formula; symmetry; case; method; result
ReSe8TaW2; P-6m2, no. 187; -; PBE+D3(BJ); volume 20.1 Å^3/atom
chalcopyrite AgGaSe2; -; +4.5% (001) biaxial strain, out-of-plane dimension fixed; PBEsol; average in-plane stress (σ_xx + σ_yy)/2 (tensile > 0) 4.835 GPa
gamma′-AlCo3; -; -; PBE; volume 11.4 Å^3/atom
HfN5Nb2Zr2; R3m, no. 160; +1.6% (0001) biaxial strain, out-of-plane dimension fixed; MACE-MPA-0 (machine-learned potential); "ΔE vs. the undeformed cell 10.40 meV atom⁻¹; average in-plane stress (σ_xx + σ_yy)/2 (tensile > 0) 8.566 GPa"